HSE gives TaPt2 in No. 63 (+1.5% uniaxial strain along [100]) a calculated E_g of 0.00 eV. rSCAN gives NiCu3 in No. 65 a calculated E_g of 0.00 eV. Measurements on Cu0.75Ni0.25 (alloy, Fm-3m) find a band gap of 0 eV (metallic, no gap). DFT-LDA predicts that Ag4AuSn in No. 5 (-1.2% uniaxial strain along [001]) has a calculated E_g of 0.00 eV. DFT-LDA gives MgZn4SeTe4 in Imm2 (-2.4% uniaxial strain along [001]) a calculated E_g of 1.31 eV. DSH gives Cd2OS in No. 122 a calculated E_g of 1.69 eV. HSE predicts that CaMg3La2 in No. 123 has a calculated E_g of 0.00 eV. r²SCAN-L predicts that Ti3NbC2N2 in No. 65 has a calculated E_g of 0.00 eV. r²SCAN predicts that BaSiF6 in No. 166 (+3% uniaxial strain along [0001]) has a calculated E_g of 8.60 eV.